| Compound | Space group | Case | Functional | Remark | Result |
|---|---|---|---|---|---|
| amorphous InGaZnO_x (In/Ga/Zn molar ratio 2/3/1) | - | In atom (neighbours O at 2.08, 2.20, 2.25, 2.32, 2.33 and 2.34 Å; nearest metal Ga at 3.04 Å; 4.57 Å from the defect) at an O vacancy (charge +1; the missing O was bonded to 2 In and 2 Ga; nearest metals Ga at 1.9 Å, In at 2.3 Å, Ga at 2.5 Å, In at 2.8 Å and In at 3.6 Å) | LAK on r2SCAN geometries | not checked against measurements; a learned potential made the glass; it may ionize in a larger cell; the isotropic part lacks core polarization; this form is never the stable one in HSE06 | isotropic hyperfine parameter a for In-115 55.2 MHz; smallest-magnitude principal value of the ¹¹⁵In hyperfine tensor 54.4 MHz; intermediate-magnitude principal value of the ¹¹⁵In hyperfine tensor 54.4 MHz; ¹¹⁵In hyperfine coupling tensor principal component (largest in magnitude) 56.7 MHz |
| amorphous InGaZnO_x (In/Ga/Zn molar ratio 1/3/2) | - | O atom (bonded to 1 In and 2 Ga; 3.87 Å from the defect) at an O vacancy holding two H (charge +2; as one H on metal and a hydroxyl; the missing O was bonded to 1 In, 1 Ga and 2 Zn; nearest metals Ga at 1.7 Å, Zn at 2.1 Å, Zn at 2.3 Å, In at 2.8 Å and Ga at 3.5 Å) | LAK on r2SCAN geometries | such values missed their lab check; a learned potential made the glass | C_Q(¹⁷O) 3.94 MHz |
| IrAl | No. 221 | Si_Al at the (110) APB, with a shift of 1/2[1-11], after sliding sideways from the ideal structure | PBEsol on r2SCAN geometries | not checked against measurements; the reference site may not be converged | ΔE_seg (site adjacent to the fault plane, nearest position, negative = segregation favored) -0.903 eV |
| Al(C2H5)2Cp adsorbed on Al-terminated θ-CuAl2(001) | - | - | detailed balance with unit sticking on rev-vdW-DF2 | this method missed its lab check on binding energies | common logarithm of the desorption rate coefficient k_des in s⁻¹ at 200 °C 8.0; common logarithm of the desorption rate coefficient k_des in s⁻¹ at 300 °C 10.1; common logarithm of the desorption rate coefficient k_des in s⁻¹ at 400 °C 11.6 |
| OH-terminated amorphous SiO2 (4.1 OH nm⁻²) | - | reaction O-H* + HfCl4 → O-HfCl3* + HCl at a full inhibitor layer of benzotriazole (bound by benzotriazole + OH* → C6H4N3* + H2O; 2.1 per nm²), less one molecule per cell,, 1.45 nm² cell, gas at 10 Pa | transition-state theory on rev-vdW-DF2//r2SCAN+rVV10 | not checked against measurements; one patch of a glass that a learned potential made; the reference layer relaxed to a lower form; the slab has a lower form; with estimated vibrations | Arrhenius activation energy E_a with the adsorbed state as initial state, T = 250 °C 1.12 eV; log k (base 10, k in s⁻¹) for the surface reaction from the adsorbed state at 250 °C 2.3; log10 of the reverse rate constant in s⁻¹ at 250 °C 11.4; log10 of the reactive sticking probability at 250 °C -3.8 |
| α-Al2O3 | R-3c | C on Al's site next to Ca on Al's site, charge -2, C1 symmetry, local vibrational mode: the highest of 2, mainly a stretch of O-C | r2SCAN | its lab check passed, but had no case like this | harmonic frequency 1277 cm-1; harmonic LVM frequency (defect carbon as ¹³C instead of ¹²C) 1248 cm-1; harmonic vibrational frequency with ¹⁸O substituted for ¹⁶O at an O site 1.31 Å from the defect C atom 1252 cm-1 |
| the gas-phase dissociative ionization e⁻ + 1,3-C4F6 → CF2CFCCF2 + F⁺ + 2 e⁻ | - | parent molecule: hexafluoro-1,3-butadiene | r2SCAN-D4//ωB97X-D3(BJ) | - | thermochemical threshold at 0 K 21.89 eV |
| clean Ir(111) | - | N atom (in C2H6NSi; bonded to 2 C and Si) of reacted SiH3(NMe2) (split into C2H6NSi (on Ir) and 3 × H (on Ir)), coverage 0.98 per nm² | RPBE ΔSCF on r2SCAN+rVV10 geometries | not checked against measurements; other products may be lower | core-level N 1s binding-energy shift (relative to N bonded to 2 C and Si in gaseous SiH3(NMe2), after adding the adsorbate-free surface's work function) -0.31 eV |